We ran HSE06 on r2SCAN+rVV10 geometries on GaInS2Se in a single α-In2Se3-type layer with bottom-up stacking S, Ga, Se, In, S (relaxed from a polar start, tetrahedral metal below and octahedral metal above) (remark: not checked against measurements; another form is lower than the polar one) and found that its P_2D (out of plane, positive upward) is -14.32 pC/m and its ΔV (vacuum above minus vacuum below) is -1.617 V.